Mg2SnPbS2Se2 in Cm, +2% uniaxial strain along [001], other dimensions held
functional: PBEsol
remark: doubtful
ε_s: 52.7

V2In3 in C2/m
functional: PBEsol
wavenumber of the lowest-lying optical phonon at the Brillouin zone centre (negative if imaginary): 72.07 cm-1

K2ThSnS4 in P2/m
functional: PBEsol
average electron effective mass: 0.87 m₀

Ba2GeO4 (barium orthogermanate) in I4/mmm
functional: r2SCAN+D3(BJ)
remark: without LO-TO splitting
highest phonon wavenumber at q = 0 (without LO–TO splitting): 540 cm-1

Mn4Co4BiSb3 in P-43m
functional: TM
calculated E_gap: 0.00 eV

CdSnO3 (cadmium metastannate) in Cmcm
functional: PBEsol
directional harmonic mean hole mass ⟨1/m_h*⟩⁻¹: 2.725 m₀

FeCu2Ga4 in I4/mmm, biaxially strained by -3% in the (100) plane
functional: PBEsol
remark: without LO-TO splitting
highest phonon wavenumber at q = 0 (without LO–TO splitting): 334 cm-1

CaNiC in P42/mmc
functional: HSE06
atomic volume: 15.8 A^3/atom

CsPbSb in R3m
functional: PBEsol
formation energy from the elements: -0.29 eV per atom

Rh2Cu3 in I4/mmm, P = 16 GPa
functional: PBEsol
remark: doubtful
magnetic moment per atom: 0.02 μB/atom

In3AlAs2Sb2 in P3m1, P = 2 GPa
functional: PBEsol
atomic volume: 28.8 A^3/atom

Ta5Nb3 in P4/mmm
functional: vdW-DF-cx
density of states within about 0.2 eV of the Fermi energy: 1.387 states/eV per atom